First-principles data

Bi4O7 in Cmcm, No. 63, nonmagnetic calculation by r2SCAN+rVV10 -> formation energy from the elements -1.22 eV atom⁻¹
TlBH4 in P4/nmm by r2SCAN+rVV10 -> cell volume per atom 11.3 Å³ per atom
SrB2C2 in I4/mcm, No. 140 by r2SCAN, of the electrons alone, at long wavelengths -> birefringence δ 1.093, refractive index (RI) 3.420
BaYbIn2Pb2 in P-6m2, No. 187 by DFT (r2SCAN) -> formation energy from the elements -0.58 eV atom⁻¹